Computed values

amorphous In2O3, In atom (bonded to 6 O at 2.05 to 2.31 Å), defect-free, quenched sample 4 by LAK on r2SCAN geometries (remark: such values missed their lab check, which had only other elements; a learned potential made the glass) -> ¹¹⁵In quadrupolar coupling constant C_Q -172 MHz